We ran r²SCAN on orthorhombic SrGd$_2$HfO$_6$ [Cmc2$_1$, orthorhombic] and found that its mean atomic volume is 15.2 Å^3/atom.
When hexagonal CsSc$_2$PaS$_4$ [P$\bar{6}$m2, hexagonal] is calculated with r²SCAN, the mean atomic volume is 22.6 Å^3/atom.
When hexagonal Ba$_5$CuO(PO$_4$)$_3$ [P6$_3$/m, hexagonal] is calculated with HSE06, the mean atomic volume is 16.1 Å^3/atom.
When orthorhombic Bi$_7$CuNi$_3$AsO$_{24}$ [Cmme, orthorhombic] is calculated with r2SCAN+U, the mean atomic volume is 12.2 Å^3/atom.
When MgSbF5 [P4/n] is calculated with r²SCAN, the mean atomic volume is 15.8 Å^3/atom.
We ran r²SCAN on cubic Ni$_2$Rh$_3$Pt$_3$ [Im$\bar{3}$m, cubic] and found that its mean atomic volume is 13.7 Å^3/atom.
When orthorhombic Ni$_4$Zn$_2$AlGe [Pmmm, orthorhombic] is calculated with r²SCAN, the mean atomic volume is 11.8 Å^3/atom.
When Ti6PdAu [Pm-3] is calculated with PBEsol, the mean atomic volume is 15.8 Å^3/atom.